Calculated properties

Li$_2$AgSb (Fm-3m) was studied in r2SCAN+D3(BJ) (remark: doubtful: the cell's symmetry or starting geometry may have kept it from a lower structure), where its electronic DOS in a window of about ±0.4 eV centered on the Fermi energy equals 0.209 states/eV per atom.
Within r²SCAN, Nb$_3$CN$_2$ (P-6m2) is found to have an electronic DOS in a window of about ±0.4 eV centered on the Fermi energy of 0.366 states/eV per atom.
ReW$_2$ (Fmmm) was studied in TPSS, where its electronic DOS in a window of about ±0.4 eV centered on the Fermi energy equals 0.754 states/eV per atom.
Within WC, Ru$_2$Cu$_2$NbTaTi$_2$ (Pmm2) (2/2 superlattice) is found to have an electronic DOS in a window of about ±0.4 eV centered on the Fermi energy of 0.737 states/eV per atom.
Ni$_2$SeS (P-3m1) (4/4 superlattice) was studied in PBE, where its electronic DOS in a window of about ±0.4 eV centered on the Fermi energy equals 0.757 states/eV per atom.
SnZrSe$_2$S$_2$ (P2/m) (2/2 superlattice) was studied in PBE+D3(BJ) (remark: doubtful), where its electronic DOS in a window of about ±0.4 eV centered on the Fermi energy equals 0.194 states/eV per atom.
MoWAl2N4 (P3m1) (1 + 1 superlattice) was studied in PBEsol, where its electronic DOS in a window of about ±0.4 eV centered on the Fermi energy equals 0.582 states/eV per atom.
MoNbSe$_2$S$_2$ (Pm) (2/2 superlattice) was studied in r2SCAN+D3(BJ), where its electronic DOS in a window of about ±0.4 eV centered on the Fermi energy equals 0.419 states/eV per atom.